First-principles data

r²SCAN, from the optical spectrum gives the Zn-Al compound ZnAl (P6<sub>3</sub>/mmc, no. 194) an intraband plasma energy ħω_p of 9.15 eV.

DFT (r2SCAN) gives NaCuZrS3 (Cmcm) a formation enthalpy of -1.4 eV atom⁻¹.

DFT (r2SCAN) predicts that GeSi (P63mc) has a hole effective mass in the heaviest direction of 0.56 mₑ, a hole DOS mass of 0.66 mₑ, a splitting between the top two valence bands at the VBM of 0.00 eV, a minimum VB1–VB2 splitting over states near the VBM of 0.00 eV and a N<sub>v</sub>*K* (electrons) of 17.1.

DFT (PBEsol) gives the Mg-Ag-Hg-Ga compound Mg<sub>3</sub>Ag<sub>12</sub>Hg<sub>3</sub>Ga<sub>2</sub> (R32, no. 155) an atomic volume of 18 A^3/atom.

r²SCAN+D4 predicts that paraelectric SbSI (Pnma) has a highest zone-centre vibrational wavenumber excluding the longitudinal-optical (LO) shift of 327 cm⁻¹, a Raman shift of the most intense peak of 109 cm⁻¹, a scattering efficiency S of the strongest band at Raman shifts above 50 cm⁻¹ of 8476.2 10⁻⁹ per cm and steradian, a differential Raman cross-section per unit volume summed over all non-LO lines above 50 cm⁻¹ of 21686.3 10⁻⁹ per cm and steradian and an integrated intensity of the strongest Raman peak relative to the total above 50 cm⁻¹ (LO modes excluded) of 39 %.

PBEsol, quasi-harmonic to first order gives Cu<sub>2</sub>Si<sub>3</sub>P<sub>5</sub> (C2, no. 5) an α<sub>L</sub> (directional mean, 300 K, PBEsol) of 4.7 ppm/°C, a PBEsol mean coefficient of linear thermal expansion (CLTE) between 300 and 1000 K of 5.9 ppm/°C, a mode-averaged Grüneisen parameter at 300 K calculated with the PBEsol functional of 0.71 and an isochoric thermal pressure coefficient at 300 K calculated with the PBEsol functional of 1.41 MPa/K.

a calculation of effective masses (r²SCAN on HSE06's structure, without spin-orbit coupling) gives monoclinic In<sub>2</sub>Ge<sub>2</sub>O<sub>7</sub> an average effective mass of holes with the r²SCAN functional of 3.30 mₑ, a DOS effective mass of electrons m<sub>de</sub> of 0.27 mₑ, a minimum directional electron effective mass of 0.26 mₑ, a m*<sub>e</sub> along the heaviest axis of 0.29 mₑ, a splitting between the lowest and next conduction bands at the conduction band minimum of 4.61 eV and a hole DOS mass of 5.38 mₑ.

Boltzmann equation in PET-MAD, on a structure that the potential relaxed and DFT didn't gives the Cs-Au-Pb compound Cs<sub>3</sub>AuPb<sub>4</sub> (Pmmn, no. 59) (temperature: 300) a wave-like tunneling fraction of κ<sub>L</sub> at 300 K from the Boltzmann transport equation with a machine learning potential of 12 %, a four-phonon scattering fraction for heat-carrying phonons at 300 K (BTE, MLIP) of 14 % and a phonon mean free path at which the normalized cumulative κ<sub>L</sub> reaches 0.5 (BTE with an MLFF, T = 300 K) of 19.0 nm.

DFT (r2SCAN) predicts that the Ca-Ni-Hg compound Ca<sub>2</sub>NiHg (Cmcm, no. 63) has a theoretical energy band gap of 0.0 eV.

a learned potential, on a structure that the potential relaxed and DFT didn't gives LaBiScO2 (C2/m) a V<sub>MLIP</sub> (MLIP-relaxed geometry, not DFT-relaxed) of 19.88 A^3/atom, a MLIP formation energy (MLIP-relaxed structure, no DFT relaxation) of -2.850 eV atom⁻¹ and a MLIP energy above competing phases (MLIP-relaxed structure, no DFT relaxation) of 126 meV per atom.

DFT (PBEsol) predicts that Ti<sub>2</sub>CS MAX phase has a relative temperature coefficient of the electron-phonon resistivity, d(ln ρ)/dT, at 300 K of 0.48 % per K.

r²SCAN+rVV10 predicts that Zr<sub>2</sub>N<sub>2</sub>ICl (R-3m, no. 166) has a net magnetic moment μ of 0.0 μ_B/atom.